Calculated properties

HSE06 gives Be on Al's site next to Zn on Al's site in wurtzite AlN (P63mc) (charge -1, spin 1/2, about Cs symmetry, nucleus: N with 1 Be at 1.84 Å and 3 Al at 1.87 Å, 2.78 Å from the atom with the most spin) a ¹⁴N isotropic hyperfine coupling constant of 10.4 MHz, an axial part b of the ¹⁴N hyperfine interaction (A∥ = a_iso + 2b) of 4.68 MHz, a ¹⁴N nuclear quadrupole coupling constant of 0.73 MHz, a η_EFG of 0.17, a net unpaired spin inside the atomic Voronoi polyhedron of 0.088 electrons and a Ns↑ − Ns↓ in the atom's PAW sphere of 0.005 electrons.